Computed values

r2SCAN+U gives MnCoLaSrO6 (space group Cm) an occupation n_5d per La atom of 1.1, a DOS-weighted average of E − E_VBM over occupied La 5d states of -2.85 eV, an occupation n_4f per La atom of 0.2, a DOS-weighted average of E − E_VBM over occupied La 4f states of -1.90 eV, an occupation n_3d per Co atom of 6.8 and a DOS-weighted average of E − E_VBM over occupied Co 3d states of -5.00 eV. DFT (r2SCAN) gives LaYGa3 (space group Cmcm) an occupation n_4s per Ga atom of 1.0, a centroid of the occupied Ga 4s PDOS (E_F = 0) of -6.44 eV, an occupation n_4p per Ga atom of 2.3 and a centroid of the occupied Ga 4p PDOS (E_F = 0) of -2.10 eV. DFT (r2SCAN) predicts that Ir5CrMg2B2 (space group P4/mbm) has a volume per atom of 12.9 Å³/atom. hybrid DFT (HSE06) gives CdCsBrCl2 (space group P4/mmm) a calculated lowest direct bandgap of 3.21 eV and a calculated E_gap with SO coupling of 2.55 eV. r2SCAN shifted to the HSE06 gap gives PuMgLi2S4 (space group P2/m) a refractive index (589 nm, 44° from c) of 2.56, a refractive index for 589 nm light polarised parallel to the b-axis of 2.79 and a refractive index at 589 nm in a direction 25° from the a axis of 2.99. DFT (r2SCAN) gives Ga3Au4ScSr2 (space group P-4m2) a wavelength at the reflectance minimum of 550 nm and a reflectance at the dip of 58 %. hybrid DFT (HSE06) predicts that Tb3Si2S8I (space group C2/c) (remark: 4f levels left out) has a calculated lowest direct bandgap of 3.39 eV, a calculated E_gap with SO coupling of 3.29 eV and a calculated smallest direct gap including spin–orbit coupling (SOC) of 3.29 eV. r2SCAN shifted to the HSE06 gap predicts that BaPb3O4 (space group P-62c) has a real part of the refractive index at 589 nm with the electric field perpendicular to c of 2.40 and an index of refraction for c-polarized light (589 nm) of 2.42. DFT (r2SCAN) gives Ni12As5 (space group I4/m) a formation energy from the elements of -0.22 eV per atom. DFT (r2SCAN) predicts that W2Mn3Si (space group P63/mmc) has a bulk modulus B_0 of 253 GPa. DFT (r2SCAN) gives Mn4Ca3Ge4 (space group I-43m) a volume per atom of 20.9 Å³/atom. DFT (r2SCAN) gives Al3Ga6Ag (space group Cmc2_1) an EFG tensor eigenvalue V_zz for Ag of -4.09 ×10²¹ V/m² and an asymmetry parameter η of the Ag EFG tensor of 0.14. hybrid DFT (HSE06) gives Cd3Na2Si3O10 (space group C2/c) a calculated E_gap of 4.26 eV. DFT (r2SCAN) gives CaCoGa (space group P4/nmm) an occupation n_3d per Co atom of 7.9, a centroid of the occupied Co 3d PDOS (E_F = 0) of -2.18 eV, an occupation n_4s per Ga atom of 1.5, a centroid of the occupied Ga 4s PDOS (E_F = 0) of -6.55 eV, an occupation n_4p per Ga atom of 3.0 and a centroid of the occupied Ga 4p PDOS (E_F = 0) of -2.23 eV. DFT (r2SCAN) gives InAgF5 (space group Immm) a D_calc of 4.71 g cm⁻³. DFT (r2SCAN) gives Ni2Mg4La (space group P4_2/mnm) a bulk modulus B_0 of 56 GPa. DFT (r2SCAN) gives Cu4Ni3Mn (space group C2/m) a product of resistivity and electron mean free path along the least favourable axis of 16.9 ×10⁻¹⁶ Ω m². r2SCAN+SOC gives C16H14CdO7 (space group P-1) a valence-band spin-splitting energy of 0.00 meV, a k-linear spin-splitting coefficient of the valence band of 0.00 eV Å, a conduction-band spin splitting of 0.00 meV and a conduction band spin splitting parameter α_c of 0.00 eV Å. r2SCAN+U+rVV10 gives MnAg2RbBr6 (space group P1) an occupation n_4p per Rb atom of 6.0, a centroid of the occupied Rb 4p PDOS (E_F = 0) of -9.95 eV, an occupation n_4d per Ag atom of 9.8, a centroid of the occupied Ag 4d PDOS (E_F = 0) of -3.09 eV, an occupation n_3d per Mn atom of 5.2 and a centroid of the occupied Mn 3d PDOS (E_F = 0) of -3.67 eV. DFT (r2SCAN) predicts that TaHf2Si2 (space group P4/mbm) has a single-crystal elastic constant C11 of 361 GPa, a single-crystal elastic constant C12 of 87.6 GPa, a single-crystal elastic constant C13 of 110 GPa, a single-crystal elastic constant C33 of 255 GPa, a single-crystal elastic constant C44 of 141 GPa and a single-crystal elastic constant C66 of 119 GPa. DFT (r2SCAN) predicts that Ga3In2La3O12 (space group Ia-3d) has a ΔE(VB1–VB2) of 0.00 eV. DFT (r2SCAN) predicts that Pb3NiTb5 (space group P6_3/mcm) has a wavelength at the reflectance minimum of 570 nm and a reflectance at the dip of 43 %. DFT (r2SCAN) predicts that PuMnPbO6 (space group P-31c) has a minimum Mn–O interatomic distance of 1.90 angstrom, a minimum Pu–O interatomic distance of 2.06 angstrom and a minimum Pb–O interatomic distance of 2.53 angstrom. DFT (r2SCAN) predicts that Au3Y2La2 (space group I2_13) has a ⟨q_Bader⟩(La) of 1.34 e, a ⟨q_Bader⟩(Y) of 1.69 e and a ⟨q_Bader⟩(Au) of -2.02 e.